Relaxed structures from a DFT study of HCHO adsorbed on Rh(111) precovered with 9.9 CO per nm²

They can include metastable forms and reference structures, such as a clean host or a free molecule. Learned potentials proposed many of the starting structures, and made any amorphous part.

A slab (C11H2O11Rh64), relaxed in rev-vdW-DF2 with the first 32 atoms held:
88
Lattice="10.7803 0 0 -5.3901 9.336 0 0 0 25" pbc="T T F"
Rh 0 1.556 6
Rh 2.695 1.556 6
Rh 5.39 1.556 6
Rh 8.085 1.556 6
Rh -1.347 3.89 6
Rh 1.347 3.89 6
Rh 4.043 3.89 6
Rh 6.738 3.89 6
Rh -2.695 6.224 6
Rh 0 6.224 6
Rh 2.695 6.224 6
Rh 5.39 6.224 6
Rh -4.043 8.558 6
Rh -1.348 8.558 6
Rh 1.348 8.558 6
Rh 4.043 8.558 6
Rh 1.347 0.778 8.2
Rh 4.043 0.778 8.2
Rh 6.738 0.778 8.2
Rh 9.433 0.778 8.2
Rh 0 3.112 8.2
Rh 2.695 3.112 8.2
Rh 5.39 3.112 8.2
Rh 8.085 3.112 8.2
Rh -1.347 5.446 8.2
Rh 1.347 5.446 8.2
Rh 4.043 5.446 8.2
Rh 6.738 5.446 8.2
Rh -2.695 7.78 8.2
Rh 0 7.78 8.2
Rh 2.695 7.78 8.2
Rh 5.39 7.78 8.2
Rh -0.003 0.007 10.379
Rh 2.686 0.01 10.361
Rh 5.385 0.007 10.377
Rh 8.075 0.004 10.357
Rh -1.339 2.326 10.365
Rh 1.344 2.333 10.383
Rh 4.043 2.332 10.382
Rh 6.726 2.328 10.364
Rh -2.7 4.685 10.375
Rh -0.006 4.673 10.354
Rh 2.69 4.674 10.378
Rh 5.375 4.673 10.356
Rh -4.037 7.003 10.383
Rh -1.357 7.007 10.381
Rh 1.354 7 10.371
Rh 4.03 7.004 10.372
Rh 2.694 1.567 12.638
Rh 8.08 1.572 12.582
Rh -1.366 3.889 12.569
Rh 1.347 3.89 12.65
Rh 4.036 3.887 12.649
Rh 6.747 3.884 12.565
Rh -2.698 6.183 12.594
Rh -0.006 6.24 12.634
Rh 5.394 6.236 12.63
Rh -4.046 8.555 12.637
Rh -1.351 8.561 12.638
Rh 1.335 8.552 12.635
Rh 4.048 8.556 12.637
Rh -0.032 1.575 12.664
Rh 5.415 1.571 12.668
Rh 2.692 6.229 12.657
C 8.08 -0.001 14.019
C -0.034 4.689 14.011
C 5.419 4.689 14.007
C 2.682 3.124 14.098
C -0.08 7.763 14.095
C 5.431 7.765 14.089
C -2.703 9.307 14.07
C -0.094 1.611 14.514
C 5.465 1.611 14.517
C 2.683 6.235 14.512
O -2.705 6.316 14.711
O 8.078 0.093 15.199
O -0.135 4.641 15.195
O 5.52 4.643 15.192
O -2.704 9.334 15.248
O 2.682 3.117 15.276
O -0.057 7.767 15.272
O 5.414 7.766 15.268
H 8.08 4.375 15.359
C -2.705 5.454 15.587
O -0.118 1.627 15.661
O 5.486 1.629 15.664
O 2.68 6.236 15.659
H -2.71 5.781 16.642

A slab (C11H2O11Rh64), relaxed in rev-vdW-DF2 with the first 32 atoms held:
88
Lattice="10.7803 0 0 -5.3901 9.336 0 0 0 25" pbc="T T F"
Rh 0 1.556 6
Rh 2.695 1.556 6
Rh 5.39 1.556 6
Rh 8.085 1.556 6
Rh -1.347 3.89 6
Rh 1.347 3.89 6
Rh 4.043 3.89 6
Rh 6.738 3.89 6
Rh -2.695 6.224 6
Rh 0 6.224 6
Rh 2.695 6.224 6
Rh 5.39 6.224 6
Rh -4.043 8.558 6
Rh -1.348 8.558 6
Rh 1.348 8.558 6
Rh 4.043 8.558 6
Rh 1.347 0.778 8.2
Rh 4.043 0.778 8.2
Rh 6.738 0.778 8.2
Rh 9.433 0.778 8.2
Rh 0 3.112 8.2
Rh 2.695 3.112 8.2
Rh 5.39 3.112 8.2
Rh 8.085 3.112 8.2
Rh -1.347 5.446 8.2
Rh 1.347 5.446 8.2
Rh 4.043 5.446 8.2
Rh 6.738 5.446 8.2
Rh -2.695 7.78 8.2
Rh 0 7.78 8.2
Rh 2.695 7.78 8.2
Rh 5.39 7.78 8.2
Rh 2.68 0.008 10.363
Rh 5.389 0.005 10.356
Rh 8.08 0.003 10.37
Rh 10.775 0.008 10.382
Rh -1.344 2.33 10.372
Rh 1.337 2.336 10.378
Rh 4.05 2.333 10.355
Rh 6.735 2.332 10.356
Rh -2.701 4.678 10.38
Rh -0.01 4.67 10.364
Rh 2.692 4.676 10.378
Rh 5.378 4.676 10.367
Rh -4.033 6.999 10.385
Rh -1.357 7.002 10.382
Rh 1.354 7.001 10.374
Rh 4.035 7.005 10.383
Rh 5.385 1.559 12.487
Rh 2.717 1.572 12.633
Rh -1.339 3.899 12.586
Rh 1.359 3.89 12.637
Rh -2.697 6.226 12.585
Rh -0.001 6.242 12.638
Rh 5.399 6.232 12.636
Rh -4.042 8.555 12.643
Rh 4.049 8.558 12.643
Rh -0.006 1.565 12.661
Rh 8.068 1.565 12.68
Rh 4.049 3.873 12.651
Rh 6.74 3.873 12.67
Rh 2.697 6.229 12.662
Rh -1.338 8.575 12.662
Rh 1.328 8.569 12.655
C -0.029 4.683 14.036
C 8.024 0.004 14.087
C 2.754 0.054 14.06
C 2.746 3.099 14.104
C 5.397 4.647 14.078
C -0.067 7.815 14.108
C 5.442 7.763 14.09
C 7.788 2.954 14.159
C -0.042 1.574 14.514
C 2.677 6.23 14.515
O -2.663 5.906 14.703
O 2.721 0.086 15.244
O -0.06 4.646 15.216
O 7.892 3.013 15.325
O 2.716 3.105 15.279
O 5.381 4.679 15.258
O -0.069 7.781 15.288
O 5.438 7.762 15.271
O 2.662 9.304 15.265
O -0.057 1.572 15.66
O 2.667 6.227 15.662
C -2.709 6.389 15.83
H -2.826 7.469 16.014
H -2.624 5.694 16.687

A slab (C11H2O11Rh64), relaxed in rev-vdW-DF2 with the first 32 atoms held:
88
Lattice="10.7803 0 0 -5.3901 9.336 0 0 0 25" pbc="T T F"
Rh 0 1.556 6
Rh 2.695 1.556 6
Rh 5.39 1.556 6
Rh 8.085 1.556 6
Rh -1.347 3.89 6
Rh 1.347 3.89 6
Rh 4.043 3.89 6
Rh 6.738 3.89 6
Rh -2.695 6.224 6
Rh 0 6.224 6
Rh 2.695 6.224 6
Rh 5.39 6.224 6
Rh -4.043 8.558 6
Rh -1.348 8.558 6
Rh 1.348 8.558 6
Rh 4.043 8.558 6
Rh 1.347 0.778 8.2
Rh 4.043 0.778 8.2
Rh 6.738 0.778 8.2
Rh 9.433 0.778 8.2
Rh 0 3.112 8.2
Rh 2.695 3.112 8.2
Rh 5.39 3.112 8.2
Rh 8.085 3.112 8.2
Rh -1.347 5.446 8.2
Rh 1.347 5.446 8.2
Rh 4.043 5.446 8.2
Rh 6.738 5.446 8.2
Rh -2.695 7.78 8.2
Rh 0 7.78 8.2
Rh 2.695 7.78 8.2
Rh 5.39 7.78 8.2
Rh 2.704 0.005 10.376
Rh 5.384 0.005 10.379
Rh 10.773 0 10.374
Rh 1.352 2.344 10.379
Rh 4.035 2.34 10.362
Rh 6.734 2.337 10.369
Rh -1.352 2.351 10.38
Rh -0.002 4.662 10.384
Rh 2.69 4.667 10.383
Rh 5.394 4.668 10.369
Rh 8.073 4.666 10.352
Rh -4.04 7.005 10.383
Rh -1.359 7.005 10.385
Rh 1.334 7.006 10.351
Rh 4.039 7.009 10.371
Rh 2.698 9.334 10.368
Rh 8.076 1.546 12.628
Rh 0.014 1.557 12.621
Rh 2.699 1.558 12.638
Rh 5.398 1.568 12.649
Rh 4.055 3.9 12.642
Rh 6.735 3.891 12.574
Rh -2.687 6.183 12.648
Rh 0.022 6.24 12.557
Rh 2.706 6.223 12.643
Rh 5.382 6.22 12.638
Rh -4.032 8.574 12.624
Rh 1.352 8.576 12.645
Rh -1.387 3.913 12.661
Rh 1.323 3.91 12.665
Rh -1.343 8.532 12.657
Rh 4.039 8.558 12.662
C 9.488 2.173 14.043
C 1.336 7.002 14.03
C 1.377 0.814 14.089
C 6.705 0.835 14.096
C 4.103 2.379 14.081
C 4.057 5.423 14.093
C 6.589 7.151 14.052
O -2.271 4.928 14.329
C 1.242 3.946 14.517
C -1.367 8.457 14.511
C 3.978 8.54 14.518
C 7.332 4.247 14.566
H 7.491 3.282 15.06
H 6.576 4.867 15.063
O 9.481 2.234 15.222
O 1.252 6.954 15.207
O 6.662 7.112 15.229
O 1.37 0.81 15.265
O 6.723 0.833 15.274
O 4.08 2.37 15.258
O 4.059 5.429 15.271
O 1.201 3.959 15.663
O -1.38 8.417 15.656
O 3.944 8.527 15.663

A slab (C11H2O11Rh64), relaxed in rev-vdW-DF2 with the first 32 atoms held:
88
Lattice="10.7803 0 0 -5.3901 9.336 0 0 0 25" pbc="T T F"
Rh 0 1.556 6
Rh 2.695 1.556 6
Rh 5.39 1.556 6
Rh 8.085 1.556 6
Rh -1.347 3.89 6
Rh 1.347 3.89 6
Rh 4.043 3.89 6
Rh 6.738 3.89 6
Rh -2.695 6.224 6
Rh 0 6.224 6
Rh 2.695 6.224 6
Rh 5.39 6.224 6
Rh -4.043 8.558 6
Rh -1.348 8.558 6
Rh 1.348 8.558 6
Rh 4.043 8.558 6
Rh 1.347 0.778 8.2
Rh 4.043 0.778 8.2
Rh 6.738 0.778 8.2
Rh 9.433 0.778 8.2
Rh 0 3.112 8.2
Rh 2.695 3.112 8.2
Rh 5.39 3.112 8.2
Rh 8.085 3.112 8.2
Rh -1.347 5.446 8.2
Rh 1.347 5.446 8.2
Rh 4.043 5.446 8.2
Rh 6.738 5.446 8.2
Rh -2.695 7.78 8.2
Rh 0 7.78 8.2
Rh 2.695 7.78 8.2
Rh 5.39 7.78 8.2
Rh -0.006 0.01 10.377
Rh 2.68 0.009 10.364
Rh 5.388 0.007 10.353
Rh 8.08 0.003 10.364
Rh -1.345 2.331 10.372
Rh 1.338 2.338 10.382
Rh 4.048 2.334 10.358
Rh 6.734 2.334 10.355
Rh -2.702 4.679 10.387
Rh -0.01 4.67 10.366
Rh 2.692 4.674 10.381
Rh 5.377 4.676 10.37
Rh -4.035 7 10.382
Rh -1.357 7.002 10.381
Rh 1.355 6.999 10.372
Rh 4.033 7.003 10.381
Rh 5.382 1.56 12.488
Rh 2.716 1.571 12.648
Rh -1.339 3.902 12.589
Rh 1.356 3.893 12.649
Rh -2.696 6.207 12.588
Rh -0.003 6.246 12.637
Rh 5.4 6.233 12.634
Rh -4.046 8.56 12.626
Rh 1.328 8.568 12.642
Rh 4.048 8.558 12.632
Rh -0.007 1.567 12.66
Rh 8.067 1.56 12.668
Rh 4.05 3.876 12.663
Rh 6.745 3.877 12.692
Rh 2.695 6.227 12.662
Rh -1.337 8.581 12.653
C -0.062 4.699 14.031
C 2.752 0.032 14.076
C 2.752 3.089 14.114
C 5.402 4.671 14.084
C -0.053 7.836 14.105
C 5.417 7.78 14.087
C 2.65 9.312 14.074
C 7.695 2.867 14.164
C -0.05 1.59 14.513
C 2.666 6.214 14.515
O -2.72 6.503 14.699
O -0.116 4.67 15.216
O 2.711 0.032 15.254
O 7.782 2.882 15.337
O 2.717 3.099 15.29
O 5.398 4.715 15.266
O -0.038 7.812 15.282
O 5.409 7.79 15.265
O 2.672 9.277 15.252
O -0.072 1.599 15.659
O 2.652 6.203 15.662
C -2.693 5.97 15.804
H -2.641 4.88 15.945
H -2.727 6.632 16.689
